DFT results

crystal  symmetry  system  method  remark  result
AuIn4  Ccce  -  PBEsol+D3(BJ)  -  density of states within about 0.4 eV of the Fermi level 0.396 states/eV per atom
ordered Mg₀.₅Zn₀.₅SiSb₁.₅P₀.₅  P1  -  HSE06  -  lowest optical phonon at the zone centre (negative if imaginary) 62.12 cm⁻¹
Sr₂RuH₆  Fm3̄m  -  PBEsol  -  mean electronic relative permittivity 4.470; long-wavelength refractive index (mean over directions) 2.114; birefringence (extraordinary less ordinary index) 0.000
Sb₂Al₃P₅  I4̄m2  3 GPa  HISS  -  density of states within about 0.2 eV of the Fermi level 0.102 states/eV per atom
TaRh₂  Cmcm  biaxial ε∥ = -1.2%, (010) plane  SevenNet-l3i5 (machine-learned potential)  without LO-TO splitting  top optical phonon 202 cm⁻¹
RbLaIn₂I₆  R3  -  PET-MAD-S 1.6 (machine-learned potential)  without LO-TO splitting  top optical phonon 118 cm⁻¹
AgCd₂InS₄  I4̄2m  -  PBE0  -  volume 25.1 Å³ per atom
AlLaNi₂As₂  P3̄m1  -  HSE06  -  calculated band gap 0.00 eV
BeZnI3Br  P1  -  r²SCAN+D3(BJ)  -  highest zone-centre vibration of the computed cell 461.9 cm⁻¹; energy of mixing from BeZnI4 and BeZnBr4 in the I222 structure 3.994 meV/atom
Ni2PtPd  P4/mmm  -  r²SCAN+SOC  -  density of states within about 0.2 eV of the Fermi level 1.184 states/eV per atom; largest spin moment on one atom 0.886 μB; largest orbital moment on one atom, in size 0.119 μB
NbCuNi₆  Cmmm  4 GPa  PBEsol  -  volume 11.1 Å³ per atom
NaCa2SbO  P4/mmm  -  HSE06  -  calculated smallest direct gap 1.356 eV
FrCs₂I₃Cl₆  C2/m  -  DD-RSH-CAM  -  calculated smallest direct gap 4.851 eV
Ag₂GaBS₄  I4̄  -  LDA  -  hole mass (harmonic mean over directions) 0.718 m_e; shear modulus (Hill average) 25.09 GPa; Young's modulus (Hill average) 69.25 GPa; elastic constant C11 126.2 GPa; elastic constant C12 86.06 GPa
Cd₃Mn₃Se₄Te₂  P3m1  -  MACE-MPA-0 (machine-learned potential)  not the ground state  elastic constant C44 11.83 GPa; Poisson's ratio (Hill average) 0.350; longitudinal speed of sound in a polycrystal 3.441 km/s; transverse speed of sound in a polycrystal 1.655 km/s; elastic Debye temperature 177.5 K
Rb₂ScInBr₆  R3̄  -  PET-MAD-S 1.6 (machine-learned potential)  without LO-TO splitting  top optical phonon 223 cm⁻¹